r²SCAN predicts that Cu3In [Pmmn] has a formation energy of -0.01 eV/atom.
r²SCAN gives Hf3TiC4 [R-3m] a formation energy of -1.03 eV/atom.
r²SCAN predicts that Tb7Se8 [Fm-3m] has a formation energy of -2.13 eV/atom.
HSE06 gives 1T-Li2NiO2 a formation energy of -1.73 eV/atom.